formula, functional, "dTS(Al-Cl), breaking bond [angstrom]", "magnitude of the imaginary vibrational wavenumber at the saddle point, slab kept rigid [cm^-1]", "q_ads(TS), net Bader charge [e]", ZPE difference between transition state and initial state [eV]
AlCl2I* → AlClI* + Cl* over the clean Al-terminated D023-ZrAl3(110) surface, rev-vdW-DF2, 2.99, 75, -1.44, -0.01